Calculated properties

r2SCAN gives bixbyite-type Al2O3 a magnetization M of 0.00 μB/atom.